Calculated properties

SrMgLaIn, (110) film, about 14 Å thick, with Hg for the outermost In by HSE06 => E_vac − EF 2.94 eV
trigonal RuCo intermetallic (P3m1, No. 156) by TASK => electronic DOS in a window of about ±0.4 eV centered on the Fermi energy 0.953 states/eV per atom, near-EF spin polarization -19.64 %, maximum site-projected spin moment 1.886 Bohr magnetons
Ba5La3S8 (R-3m), Cs substituting for Ba (site 2 of 3), 1 in 10 by r2SCAN => electronic DOS in a window of about ±0.4 eV centered on the Fermi energy 0.314 states/eV per atom
orthorhombic InGaAs2 (indium gallium arsenide) (Amm2, No. 38), Sn_As defect (next to 1 As and 5 In), 1 in every 24 substituted by PBEsol => electronic DOS in a window of about ±0.4 eV centered on the Fermi energy 0.338 states/eV per atom
rhombohedral RuTlF6 (ruthenium thallium fluoride) (R-3m, No. 166) by r2SCAN+SOC => calculated bandgap 1.85 eV
rhombohedral Co4NiCu2 intermetallic (R-3m, No. 166), (11-20) slab, 3.7-Å-thick slab by PET-OMat-S (machine-learned potential) => γ_surf 2.28 J/m²
monoclinic In5AlP3Sb3 (Cm, No. 8) by PBEsol => calculated E_LUMO − E_HOMO 0.000 eV
orthorhombic SmVO3 by HSEsol => maximum site-projected spin moment 5.051 Bohr magnetons
cubic MgScNiCu intermetallic (F-43m, No. 216), V_Cu^{×} defect, 32 atoms per supercell by r2SCAN => average nearest-neighbor outward relaxation at the defect site -0.040 Å, displacement d_max of the most displaced host atom 0.111 Å
orthorhombic ZrPtSi2 (zirconium platinum silicide) (Cmcm, No. 63) by PBEsol => electronic DOS in a window of about ±0.2 eV centered on the Fermi energy 0.195 states/eV per atom, polycrystalline shear modulus in the Voigt-Reuss-Hill approximation 75.57 GPa, Young's modulus (Voigt–Reuss–Hill average) 197.4 GPa, VRH Poisson's ratio 0.306, polycrystalline longitudinal elastic wave velocity vl 5.551 km/s, transverse sound velocity vt of the polycrystalline aggregate 2.933 km/s
orthorhombic NbMo2Rh intermetallic (Ama2, No. 40) by HSE06 => calculated bandgap 0.00 eV
rhombohedral PuO (plutonium oxide) (R-3m, No. 166), V_Pu^{×} defect, 28 atoms per supercell by r2SCAN (remark: doubtful) => electronic DOS in a window of about ±0.4 eV centered on the Fermi energy 0.756 states/eV per atom, near-EF spin polarization -4.51 %
Cd2In2O5 (R3m), (11-20) surface, 5.3 Å film by HSE06 => mean NN distance 2.093 Å, distance between the top and bottom atomic planes of the slab 3.921 Å, minimum interatomic distance 2.031 Å
SrTiIr (P4/nmm), (100) surface, 8.6 Å film by LDA => electronic DOS in a window of about ±0.2 eV centered on the Fermi energy 1.106 states/eV per atom
(010) orthorhombic HfZr4CN4 surface (Imm2, No. 44), 6.8-Å-thick slab by PET-OMAD-S (machine-learned potential) => γ_surf 1.52 J/m²
monoclinic LuSbI6 (C2, No. 5) by HSE06+D3(BJ) => calculated largest energy gap near the Fermi level 3.138 eV, calculated E_LUMO − E_HOMO 3.138 eV
(11-20) hexagonal Nb4AlC2As surface (P-6m2, No. 187), 6.4-Å-thick slab by r2SCAN+D3(BJ) => electronic DOS in a window of about ±0.2 eV centered on the Fermi energy 0.595 states/eV per atom
trigonal Ga3Al3N5As (P3m1, No. 156), V_Al^{×} defect (site 3 of 3), 48-site supercell, all Δμ = 0 relative to the elemental phases by HSE06 (remark: doubtful: it includes the strain energy of another functional's geometry) => defect formation enthalpy ΔHf -1.38 eV
orthorhombic NiPd3Cu2Sn2 intermetallic (Pmmm, No. 47) by MACE-MPA-0 (machine-learned potential) => polycrystalline shear modulus in the Voigt-Reuss-Hill approximation 46.60 GPa, Young's modulus (Voigt–Reuss–Hill average) 124.6 GPa, Γ-point frequency of the computational cell's topmost phonon branch 193.3 1/cm, E_mix (ref. Pd2CuSn and Ni2CuSn, both Pmmm) 14.30 meV per atom, VRH Poisson's ratio 0.337, polycrystalline longitudinal elastic wave velocity vl 4.339 km/s
hexagonal Ba5Al5Sn intermetallic (P-6m2, No. 187) by r2SCAN+SOC (remark: doubtful) => electronic DOS in a window of about ±0.4 eV centered on the Fermi energy 0.373 states/eV per atom
CsLaSTe (R3m), (11-20) surface, 8.9 Å film by r2SCAN => γ_surf 0.44 J/m²
tetragonal YCu4Al2 intermetallic (I4/mmm, No. 139), (101) slab, 11.9-Å-thick slab by PET-OMat-S (machine-learned potential) => γ_surf 1.42 J/m²
Ag (Fm-3m), (311) surface, 7.3 Å film by SCC-DFTB (tight binding) => electronic DOS in a window of about ±0.2 eV centered on the Fermi energy 0.336 states/eV per atom
tetragonal MgZr2Pt intermetallic (P4mm, No. 99) by r2SCAN-L => electronic DOS in a window of about ±0.2 eV centered on the Fermi energy 0.523 states/eV per atom, average band velocity magnitude at EF 4.776 10⁵ m/s